Relaxed structures from a DFT study of interstitial H near the interface of Al2O3 on In0.5Ga0.5As(110)

They can include metastable forms and reference structures, such as a clean host or a free molecule. Learned potentials proposed many of the starting structures, and made any amorphous part.

A periodic cell (Al120As108Ga60H9In48O180, net moment 1 μB), relaxed in HSE06:
525
Lattice="11.849 12.4576 0 -11.849 12.4576 0 0.4713 -0.3127 30.4117" pbc="T T T"
As 1.648 4.106 0.168
As -4.519 8.291 0.193
As 7.362 8.279 0.192
As 1.737 16.752 0.199
As 1.665 20.756 0.203
As -10.211 12.466 0.32
Ga 3.218 10.483 0.437
As -4.052 16.618 0.426
As 7.771 16.592 0.418
Ga 3.197 6.024 0.505
Ga 3.177 18.784 0.535
Ga -2.984 6.461 0.607
As 1.944 8.252 0.573
As 1.822 12.698 0.557
Ga 9.061 14.37 0.645
Ga -2.912 10.034 0.703
Ga 8.961 10.032 0.72
Ga -2.794 14.399 0.651
Ga -2.948 18.924 0.657
As -4.09 12.301 0.846
As 7.753 12.283 0.832
Ga -9.097 10.354 0.856
Ga -9.07 14.552 0.901
Ga 2.939 14.848 0.994
H -3.252 12.312 2.111
H 8.591 12.298 2.098
In 0.234 4.162 2.383
In 0.264 16.653 2.383
In 0.299 20.715 2.444
As -1.437 6.211 2.532
In -5.754 8.265 2.505
In 6.087 8.275 2.492
In -11.667 12.392 2.505
In -5.697 16.643 2.526
As -1.35 2.063 2.618
As 4.489 6.194 2.608
In 0.225 8.24 2.562
As -7.415 10.3 2.633
As -1.375 10.307 2.606
As 4.416 10.296 2.631
In 0.14 12.47 2.567
As -7.361 14.603 2.644
As -1.374 14.584 2.632
In 6.185 16.692 2.554
As -1.394 18.699 2.556
As 4.491 18.677 2.632
As -1.38 22.73 2.638
In -5.977 12.43 2.722
In 5.892 12.393 2.739
As 4.579 14.63 2.741
As 1.707 4.142 4.591
Ga -2.778 6.224 4.649
As -4.171 8.29 4.603
As 7.658 8.273 4.602
As -10.11 12.427 4.632
As 1.759 12.438 4.634
As -4.168 16.606 4.644
As 1.718 16.614 4.605
Ga -2.785 18.679 4.645
As 1.755 20.708 4.629
Ga 3.144 6.167 4.672
As 1.765 8.244 4.664
Ga -8.761 10.338 4.708
Ga 3.099 10.335 4.708
Ga 9.027 10.341 4.667
Ga -2.812 10.362 4.66
As -4.214 12.442 4.681
As 7.647 12.435 4.695
Ga -8.765 14.533 4.708
Ga -2.829 14.527 4.673
Ga 9.041 14.508 4.659
Ga 3.094 14.554 4.743
As 7.712 16.605 4.662
Ga 3.153 18.65 4.688
As -1.448 2.045 6.728
In 0.139 4.126 6.692
As -1.443 6.207 6.731
As 4.483 6.194 6.737
In -5.76 8.272 6.699
In 0.144 8.278 6.717
In 6.08 8.268 6.702
As -7.356 10.351 6.73
As -1.438 10.368 6.711
As 4.491 10.352 6.742
In -11.7 12.434 6.711
In 0.158 12.444 6.712
As -1.452 14.505 6.73
In -5.77 16.585 6.731
In 0.138 16.585 6.696
In 6.089 16.584 6.733
As -1.452 18.659 6.729
As 4.494 18.654 6.747
In 0.139 20.73 6.687
As -1.446 22.815 6.716
In -5.779 12.44 6.786
In 6.075 12.436 6.793
As -7.379 14.516 6.762
As 4.479 14.516 6.789
As 1.717 4.123 8.787
Ga -2.81 6.195 8.812
Ga 3.089 6.196 8.782
As -4.17 8.274 8.779
As 1.731 8.28 8.788
As 7.675 8.27 8.78
Ga -8.748 10.344 8.774
Ga 3.107 10.349 8.787
Ga -2.813 10.358 8.777
Ga 9.035 10.352 8.783
As -10.115 12.425 8.791
As -4.181 12.434 8.845
As 1.737 12.429 8.795
Ga -8.759 14.51 8.834
Ga -2.809 14.503 8.817
Ga 3.091 14.513 8.85
Ga 9.042 14.503 8.813
As -4.18 16.573 8.812
As 1.717 16.581 8.792
As 7.673 16.574 8.815
Ga -2.813 18.651 8.812
Ga 3.092 18.654 8.785
As 1.724 20.732 8.768
As 7.672 12.433 8.851
As 4.483 6.185 10.815
In -5.779 8.255 10.85
As -7.349 10.344 10.798
As 4.507 10.345 10.806
As -1.465 10.354 10.839
As 4.48 18.643 10.82
As -1.464 22.809 10.843
In 0.145 -0.032 10.876
As -1.454 2.046 10.889
In 0.149 4.11 10.894
As -1.444 6.191 10.889
In 0.142 8.28 10.873
In 6.074 8.254 10.855
In -5.796 12.444 10.917
In 0.144 12.428 10.878
In 6.059 12.445 10.923
As -7.394 14.505 10.911
As -1.458 14.503 10.896
As 4.459 14.505 10.921
In -5.78 16.566 10.893
In 0.148 16.565 10.898
In 6.068 16.568 10.891
As -1.446 18.646 10.89
In 0.142 20.734 10.862
Ga -2.921 10.366 12.845
Ga 3.128 6.188 12.869
As -4.223 8.244 12.948
As 1.774 8.275 12.91
Ga -8.679 10.338 12.864
Ga 3.178 10.338 12.868
Ga 8.932 10.363 12.851
As -10.085 12.387 12.938
As 1.766 12.385 12.936
Ga 3.122 18.642 12.873
As 1.77 20.73 12.905
As 1.778 4.109 12.95
Ga -2.834 6.187 12.956
As 7.63 8.24 12.954
As -4.25 12.459 13.016
As 7.607 12.459 13.019
Ga -8.724 14.474 13.022
Ga -2.852 14.499 12.967
Ga 3.127 14.47 13.027
Ga 8.999 14.501 12.956
As -4.226 16.58 13.001
As 1.776 16.561 12.956
As 7.625 16.583 12.995
Ga -2.832 18.64 12.96
In 0.113 8.341 14.938
As -1.569 10.301 14.852
As -7.253 10.406 14.867
As 4.612 10.405 14.865
In 0.014 12.353 14.879
In 11.86 12.355 14.881
In 0.116 20.791 14.941
As -1.562 22.755 14.858
As -1.377 2.065 14.953
In 0.203 4.116 15.031
As -1.399 6.189 14.992
As 4.397 6.174 14.975
In -5.84 8.225 15.028
In 6.021 8.222 15.04
As -1.382 14.513 14.97
In 0.203 16.563 15.039
As -1.395 18.639 14.996
As 4.391 18.632 14.978
In -5.834 16.555 15.104
In 6.009 16.555 15.088
As -7.384 14.472 15.156
As 4.473 14.467 15.156
In -5.609 12.468 15.306
In 6.255 12.467 15.313
Ga 2.617 6.449 16.682
Ga -8.802 10.318 16.734
Ga 3.057 10.318 16.725
Ga 2.619 18.904 16.693
Ga -2.929 10.273 16.913
Ga 8.942 10.276 16.927
As -10.22 12.369 16.916
As 1.646 12.371 16.9
As 7.901 16.331 16.95
Ga -2.83 6.051 16.997
Ga -9.044 14.493 17.024
Ga 2.819 14.494 17.025
As -3.938 16.316 16.96
Ga -2.818 18.494 17.008
As 1.407 8.5 17.134
As 1.405 20.952 17.142
As -4.283 8.084 17.152
As 7.593 8.081 17.157
Ga 9.552 14.294 17.249
As 1.488 4.255 17.317
Ga -2.279 14.247 17.278
As 1.494 16.709 17.323
As -4.036 12.45 17.433
As 7.836 12.46 17.438
H 4.027 10.448 17.976
H -7.837 10.451 17.989
H -4.729 16.462 18.242
H 7.115 16.459 18.235
O 3.584 6.611 18.318
O -1.533 9.965 18.272
O 3.583 19.069 18.335
O -1.517 22.429 18.294
O -1.069 2.797 18.443
O -1.072 15.258 18.449
O -1.894 5.53 18.839
O -8.466 13.899 18.903
O 3.396 13.895 18.893
O -1.879 17.983 18.852
O -1.377 12.913 19.013
Al -0.538 4.413 19.079
O 10.458 12.911 19.068
O -6.878 16.496 19.137
O 4.975 16.497 19.149
Al -0.527 16.863 19.087
Al -0.877 11.316 19.194
Al 10.977 11.323 19.22
Al -9.762 12.584 19.29
Al 2.092 12.581 19.276
Al 3.787 5.263 19.399
Al 3.784 17.714 19.41
O 5.168 8.991 19.539
Al 3.855 7.826 19.559
Al -4.833 8.422 19.604
Al 7.042 8.417 19.598
O -6.703 9.001 19.573
Al 3.85 20.277 19.58
Al -2.139 9.076 19.7
O -3.826 9.85 19.676
O 8.044 9.85 19.693
O 0.787 11.163 19.697
Al -2.113 21.54 19.727
O 0.789 23.618 19.728
O -3.124 7.634 19.84
Al -0.696 14.25 19.944
O -3.082 20.092 19.859
Al -0.707 1.8 19.957
Al -7.841 15.125 19.998
Al 4.012 15.114 20.001
O -5.601 11.546 20.062
O 6.262 11.556 20.051
O 2.767 4.071 20.233
Al -2.87 6.007 20.236
O 3.197 11.242 20.216
O -8.661 11.256 20.247
O 1.093 13.814 20.244
O 2.77 16.515 20.238
O 1.086 1.346 20.273
O 2.283 8.342 20.316
Al -7.008 10.59 20.322
Al 4.858 10.579 20.287
Al -2.85 18.46 20.255
O 2.289 20.802 20.347
O 0.694 5.69 20.396
O -5.93 14.734 20.421
O 5.923 14.731 20.423
Al -5.619 16.449 20.395
Al 6.226 16.446 20.413
O 0.719 18.143 20.42
O -4.517 5.356 20.531
O 4.519 6.482 20.505
Al 1.873 10.088 20.511
O -4.503 17.81 20.528
O 4.51 18.932 20.526
Al 1.877 22.542 20.53
O -0.62 8.489 20.645
O -0.937 3.589 20.724
O -1.801 10.713 20.737
O -0.906 16.044 20.731
O -0.567 20.971 20.672
O 10.068 10.709 20.767
Al -3.769 11.175 20.754
Al 8.091 11.182 20.765
Al -5.555 13.108 20.761
Al 6.296 13.107 20.773
Al 0.766 7.386 20.88
Al 0.786 19.829 20.904
O -3.827 12.955 21.106
O 8.027 12.962 21.121
O -5.169 7.921 21.38
O 6.709 7.909 21.365
Al 1.64 4.615 21.484
Al 1.655 17.049 21.502
Al 5.93 6.299 21.588
Al 5.924 18.754 21.606
O -1.217 13.636 21.663
O 10.647 13.654 21.703
O -8.321 14.582 21.676
O 3.531 14.568 21.675
Al 1.835 1.78 21.794
Al 1.833 14.226 21.784
O -2.047 5.912 21.854
O -6.42 16.944 21.906
O 5.441 16.936 21.931
O -2.018 18.356 21.873
Al -0.704 9.912 21.95
O 5.024 10.132 22.043
Al -0.671 22.379 21.975
O 1.124 9.89 22.091
O -6.881 10.162 22.097
O -6.629 12.847 22.078
O 5.214 12.847 22.083
Al -1.669 4.181 22.229
Al -2.863 13.844 22.227
Al 8.986 13.854 22.239
Al -1.63 16.618 22.248
O 1.187 22.394 22.15
O -4.105 10.456 22.386
O 7.773 10.468 22.396
O 1.125 3.199 22.518
Al -5.407 9.228 22.537
Al 6.484 9.226 22.513
O 1.142 15.642 22.534
O -3.121 15.577 22.602
O 8.713 15.586 22.618
O 2.602 5.448 22.698
O 0.546 7.057 22.686
O 2.623 17.879 22.715
O 0.57 19.512 22.714
O 1.354 12.945 22.896
Al -1.237 7.136 22.975
Al -0.411 12.856 23.025
O -10.457 12.962 22.971
Al -7.05 14.409 22.994
Al 4.798 14.4 23.006
Al -1.216 19.58 23
O 5.173 6.579 23.145
Al 11.443 12.868 23.063
O -1.447 8.858 23.177
Al 4.738 11.538 23.178
Al -7.101 11.579 23.234
O 5.189 19.025 23.175
O -1.419 21.31 23.189
Al 4.292 5.023 23.315
O -0.85 11.221 23.251
O 11.042 11.222 23.289
Al 4.313 17.456 23.349
O -0.748 4.361 23.705
Al 1.971 9.729 23.653
O 3.091 11.075 23.716
O -2.951 12.877 23.708
O 8.925 12.879 23.716
O -0.72 16.777 23.736
Al 1.963 22.094 23.711
O 2.871 8.217 23.808
O 2.883 20.61 23.834
Al 1.94 6.643 23.891
Al -3.902 11.357 23.935
O -5.427 14.404 23.887
O 6.425 14.402 23.889
Al 1.961 19.046 23.912
Al 7.929 11.375 23.96
O 4.224 15.841 24.043
O -7.599 15.867 24.031
O 6.152 8.69 24.137
O -8.642 10.863 24.129
Al -4.274 15.733 24.099
Al 7.552 15.738 24.125
O -5.707 8.708 24.172
O 6.217 11.619 24.174
O -5.602 11.662 24.188
O -7.779 13.172 24.158
Al 0.441 2.985 24.284
Al 4.502 7.661 24.347
O 4.133 13.219 24.252
O -0.721 13.977 24.344
Al 0.49 15.339 24.318
O -0.69 1.543 24.381
Al 2.381 12.731 24.377
Al 4.523 20.08 24.401
Al -9.52 13.027 24.488
O -1.753 6.686 24.59
Al -1.111 10.037 24.577
O -4.943 17.184 24.641
O -1.716 19.121 24.613
Al -1.127 22.483 24.59
O 6.885 17.186 24.689
O 3.567 6.04 24.876
O 0.7 9.695 24.854
O -2.961 10.265 24.943
O 8.882 10.275 24.941
O 2.023 14.477 24.95
O 3.595 18.455 24.906
O 0.698 22.124 24.909
O 2.043 2.237 24.971
Al -0.643 5.325 25.236
Al -2.359 13.72 25.217
Al 9.477 13.73 25.22
Al -5.871 13.104 25.267
Al 5.896 13.055 25.252
O -3.06 15.353 25.345
Al -0.607 17.727 25.254
O 0.883 6.372 25.358
O 8.779 15.357 25.365
O 0.905 18.8 25.387
Al 3.62 15.091 25.516
Al -8.168 15.256 25.572
O 0.204 3.827 25.838
Al 6.545 8.452 25.845
Al -5.295 8.502 25.894
O 1.837 11.955 25.867
O 7.653 12.873 25.936
O 0.256 16.219 25.87
Al -8.535 11.012 25.96
O -9.81 12.239 26.028
O -4.155 12.914 25.965
O -4.336 6.998 26.095
Al -2.583 7.039 26.119
O -7.028 8.163 26.109
O 4.803 8.166 26.065
O -4.324 19.431 26.051
Al -2.573 19.447 26.132
O -1.012 10.518 26.342
O -6.935 11.476 26.302
O 4.893 11.501 26.311
O -6.856 14.257 26.331
Al -5.027 17.744 26.266
Al 6.813 17.758 26.315
O 4.974 14.222 26.393
O -1.068 22.749 26.371
Al 0.791 10.507 26.535
Al 3.753 5.639 26.605
Al 3.758 17.998 26.621
O 2.971 4.005 26.717
O -1.688 5.641 26.733
Al -2.845 10.147 26.75
O 2.976 16.362 26.694
O -1.653 18.063 26.742
O 7.153 9.766 26.85
Al 8.996 10.066 26.752
Al 3.246 11.453 26.813
O 2.522 22.149 26.816
Al 0.661 22.384 26.762
O -4.709 9.833 26.892
O 10.013 13.828 26.89
O -1.765 13.887 26.867
O 5.341 5.444 27.042
O 2.473 9.861 27.041
Al 1.143 6.802 27.107
Al -2.896 15.497 27.14
O 5.338 17.89 27.113
Al 1.178 19.247 27.125
Al 1.299 3.659 27.211
O -2.367 8.429 27.185
Al 8.913 15.489 27.168
Al 1.325 16.106 27.275
O -2.395 20.793 27.253
O 2.871 6.998 27.391
Al 3.692 8.611 27.399
O 2.894 19.382 27.411
O -4.157 16.745 27.472
O 7.651 16.721 27.512
Al 3.738 20.989 27.497
Al 5.827 10.69 27.599
O 0.306 20.708 27.574
O 0.274 8.143 27.679
Al -6.1 10.721 27.668
Al -3.972 12.794 27.725
Al 7.919 12.772 27.685
O 0.907 1.971 27.797
Al -10.114 12.777 27.795
O 0.722 5.234 27.933
O 0.734 17.705 27.947
O 9.056 11.428 27.954
O -2.803 11.479 27.98
O 0.494 23.906 27.952
O 0.497 11.639 28.114
O 3.304 12.755 28.059
Al 4.955 13.566 28.07
Al -6.917 13.66 28.072
O 0.95 14.507 28.068
Al -0.801 1.848 28.217
O -8.489 13.02 28.239
Al -0.807 14.328 28.241
O -1.496 3.494 28.289
Al -1.02 5.204 28.312
O -5.598 12.323 28.3
O 6.284 12.273 28.297
O -3.821 14.436 28.276
O 7.967 14.411 28.27
O -1.495 15.966 28.32
Al -1.006 17.653 28.336
O -7.105 9.556 28.449
O 4.747 9.589 28.369
Al -1.201 8.248 28.565
Al -1.189 20.696 28.594
Al 1.634 12.92 28.707
Al -1.174 11.491 28.79
Al 10.71 11.466 28.755
Al -4.917 15.763 28.848
Al 6.859 15.71 28.868
O -6.434 15.011 29.022
O 5.345 14.898 29.086
O -1.425 6.582 29.331
O -1.346 19.052 29.332
O -1.301 9.809 29.466
O -1.18 13.193 29.524
O 10.676 13.152 29.477
O -1.272 22.254 29.465
H 4.697 5.819 29.739
H 1.507 7.953 29.776
H 4.736 18.463 29.809
